crystal  space group  case  functional  remark  result
Fe7Pd  Im-3m  -  r2SCAN  -  lowest optical phonon frequency at Γ (imaginary shown as negative) 140.8 cm⁻¹
Cs3Au3P2  R-3m  +0.75% uniaxial strain along [11-20]  HSE06  -  lowest optical phonon frequency at Γ (imaginary shown as negative) 27.58 cm⁻¹
HfTiO  P3m1  on the lattice of HfZrO  HSE06  -  lowest optical phonon frequency at Γ (imaginary shown as negative) 111.4 cm⁻¹
rhombohedral molybdenum disulfide  -  +2% uniaxial strain along [1-100]  rVV10  -  lowest optical phonon frequency at Γ (imaginary shown as negative) 265.6 cm⁻¹
Ag2LaCu  F-43m  -  MACE-MPA-0 (machine-learned potential)  -  lowest optical phonon frequency at Γ (imaginary shown as negative) 56.35 cm⁻¹
InB2As2Sb  Imm2  -  PET-OMAD-S (machine-learned potential)  -  lowest optical phonon frequency at Γ (imaginary shown as negative) 65.71 cm⁻¹
Cs3BrI2  P-3m1  -  PBEsol  -  lowest optical phonon frequency at Γ (imaginary shown as negative) 33.76 cm⁻¹; relative permittivity εr (electronic contribution, averaged over directions) 2.813; mean long-wavelength refractive index 1.677; linear birefringence (e-ray index minus o-ray index) 0.000
TaZnAg  P4/nmm  -  PET-OMat-S (machine-learned potential)  -  lowest optical phonon frequency at Γ (imaginary shown as negative) 49.67 cm⁻¹
BeCd4Te5  I-4  at 2 GPa  r2SCAN  -  lowest optical phonon frequency at Γ (imaginary shown as negative) 43.17 cm⁻¹; relative permittivity εr (electronic contribution, averaged over directions) 7.458; mean long-wavelength refractive index 2.731
In2Al5Sb4As3  R3m  -  PET-OMAD-S+D3(BJ) (machine-learned potential)  -  lowest optical phonon frequency at Γ (imaginary shown as negative) 25.10 cm⁻¹
ordered Sc2S2Te0.5Se0.5  Imm2  -  PBEsol  -  lowest optical phonon frequency at Γ (imaginary shown as negative) -57.29 cm⁻¹; relative permittivity εr (electronic contribution, averaged over directions) 6.054; mean long-wavelength refractive index 2.461
NiAgIn4  P4/mmm  -  PET-OMat-S (machine-learned potential)  -  lowest optical phonon frequency at Γ (imaginary shown as negative) 69.18 cm⁻¹
ordered AgGaSe0.5S0.5Te  C2  +1% biaxial strain in the (001) plane  PBEsol  -  lowest optical phonon frequency at Γ (imaginary shown as negative) 28.73 cm⁻¹
MnPd2Pb  Fm-3m  +2.4% biaxial strain in the (001) plane, other dimensions held  PET-OMat-S (machine-learned potential)  -  lowest optical phonon frequency at Γ (imaginary shown as negative) 69.98 cm⁻¹
ordered Ba2Sb0.5As0.5  P4/mmm  -  HSE06  -  lowest optical phonon frequency at Γ (imaginary shown as negative) 40.19 cm⁻¹
RbMgBi  P4/nmm  -  PET-OMat-S (machine-learned potential)  -  lowest optical phonon frequency at Γ (imaginary shown as negative) 48.89 cm⁻¹; directionally averaged lattice thermal conductivity κL at room temperature 1.775 W/m·K; lattice contribution to the thermal conductivity normal to the c axis at room temperature 2.331 W/m·K; phonon thermal conductivity along the c-axis at room temperature 0.661 W/m·K; mean κ_lat of the monoisotopic crystal at room temperature 1.805 W/m·K
Heusler HfPd2Sn  Fm-3m  +1.6% biaxial strain in the (001) plane  SevenNet-l3i5 (machine-learned potential)  -  lowest optical phonon frequency at Γ (imaginary shown as negative) 58.99 cm⁻¹
ordered ZrS0.5SeTe0.5  P3m1  -  r2SCAN+D3(BJ)  -  lowest optical phonon frequency at Γ (imaginary shown as negative) 20.53 cm⁻¹
Rb2Li4PSb  Pmm2  -  HSE06  -  lowest optical phonon frequency at Γ (imaginary shown as negative) 38.03 cm⁻¹
Pb3Si4  R-3m  -  PET-MAD-S 1.6 (machine-learned potential)  -  lowest optical phonon frequency at Γ (imaginary shown as negative) 22.07 cm⁻¹
IrRhZnAl  F-43m  -  LDA  -  lowest optical phonon frequency at Γ (imaginary shown as negative) 182.3 cm⁻¹
Ti2AlAg  P4/mmm  -  HSE06  doubtful: a missing or small moment may come from starting with too little spin, or none  lowest optical phonon frequency at Γ (imaginary shown as negative) 162.2 cm⁻¹
calcium indate (CaIn2O4)  Cmcm  -  r2SCAN+D3(BJ)-ATM  -  lowest optical phonon frequency at Γ (imaginary shown as negative) 55.01 cm⁻¹; relative permittivity εr (electronic contribution, averaged over directions) 4.225; mean long-wavelength refractive index 2.056
Be6S5O  P31m  +1.6% biaxial strain in the (0001) plane, other dimensions held  PBEsol+D3(BJ)  -  lowest optical phonon frequency at Γ (imaginary shown as negative) 171.0 cm⁻¹; relative permittivity εr (electronic contribution, averaged over directions) 5.332; mean long-wavelength refractive index 2.309; linear birefringence (e-ray index minus o-ray index) 0.022